DFT results

When a (010)-oriented surface of orthorhombic ordered Zr0.5Ti0.5Si2 (Amm2) (7.1 Å slab) is calculated with optB88-vdW, the work function φ is 4.56 eV.